Task: estimate the HSE06 result for Hg2 S1 Se4 Zn3 (R3m, No. 160).
Answer: mass density 6.302 g/cc, average nearest-neighbor distance 2.471 Å, unit cell dimension a 4.124 Å, c 50.72 Å and average Hg-site bond length (4 nearest neighbors) 2.605 Å

Task: estimate the r²SCAN result for Ge3 Pt2 Se5 (R-3m, No. 166).
Answer: mass density 8.367 g/cc, average nearest-neighbor distance 2.682 Å, unit cell dimension a 3.866 Å, c 46.12 Å and average Pt-site bond length (6 nearest neighbors) 2.625 Å